DFT (r2SCAN) gives tetragonal AgKO (I4/mmm) (absolute temperature 300 K) an upper cut-off frequency enclosing 50% of the integrated spectral thermal conductivity κ(ω) for 100 nm grains of 44 cm⁻¹ and an upper cut-off frequency enclosing 90% of the integrated spectral thermal conductivity κ(ω) for 100 nm grains of 116 cm⁻¹.
DFT (r2SCAN) gives orthorhombic GeB$_{4}$O$_{7}$ (Pmn2$_{1}$) (remark: without LO-TO splitting) a highest Γ-point phonon frequency of 1354 cm⁻¹.
r2SCAN with spin–orbit coupling gives positive charge carriers (holes) in orthorhombic ZrLa$_{2}$O$_{5}$ (Pnma) a S (900 K, doping 1e+18 cm⁻³) of 808 μV/K, a S (900 K, doping 1e+19 cm⁻³) of 610 μV/K, a S (900 K, doping 1e+20 cm⁻³) of 412 μV/K and a S (900 K, doping 1e+21 cm⁻³) of 216 μV/K.
r2SCAN with spin–orbit coupling gives positive charge carriers (holes) in tetragonal Ag$_{2}$CaO$_{4}$ (I4$_{1}$/a) (remark: The undoped crystal's own electrons and holes change the coefficient by 10 μV/K or more up to 10¹⁸ per cm³ at 900 K, and the second set's often at heavier doping and lower temperature too. Those values hang on the gap, and on giving electrons and holes the same relaxation time. r2SCAN usually makes a gap too narrow. HSE06 gives these bands a gap of 2.48 eV) a S (600 K, doping 1e+18 cm⁻³) of 840 μV/K, a S (600 K, doping 1e+19 cm⁻³) of 641 μV/K, a S (600 K, doping 1e+20 cm⁻³) of 443 μV/K and a S (600 K, doping 1e+21 cm⁻³) of 245 μV/K.
r2SCAN with spin–orbit coupling predicts that electrons as charge carriers in Sr-celsian (strontium aluminosilicate) (C2/c) has a S (600 K, doping 1e+18 cm⁻³) of -486 μV/K, a S (600 K, doping 1e+19 cm⁻³) of -290 μV/K and a S (600 K, doping 1e+20 cm⁻³) of -118 μV/K.
r2SCAN+rVV10 predicts that rhombohedral Sb$_{2}$Se$_{2}$S (R3m) (remark: has imaginary modes; without LO-TO splitting) has a highest Γ-point phonon frequency of 257 cm⁻¹.
DFT (r2SCAN) predicts that cubic WMgSrBaO$_{6}$ (F$\bar{4}$3m) has a mean onsite force constant of the barium atoms of 138 N/m, a mean onsite force constant of the strontium atoms of 69 N/m, a mean onsite force constant of the magnesium atoms of 163 N/m, a mean onsite force constant of the tungsten atoms of 643 N/m and a mean onsite force constant of the oxygen atoms of 204 N/m.
r2SCAN+rVV10 gives rhombohedral hafnium diselenide (R$\bar{3}$m) a specific heat at constant volume at 298 K of 0.213 kJ/(kg K).